LaAs5 (P21/m), Pb substituting for As (5-fold site), 1 in 30 by r2SCAN meta-GGA → theoretical E_LUMO − E_HOMO 0.000 eV
In7P6Sb (No. 8), In-site Cd (CdIn) (site 5 of 7), substitution level 1/21 by DFT (PBEsol) → theoretical E_LUMO − E_HOMO 0.000 eV